Compound & Symmetry & Functional & Average Bader volume of Ca [Å³] & Average Bader volume of Y [Å³] & Average Bader volume of Mg [Å³] & Average Bader volume of Te [Å³] \\
\hline
Ca$_{2}$MgTe$_{4}$Y & P2/m & r2SCAN+rVV10 & 14.7 & 17.1 & 7.1 & 45.9 \\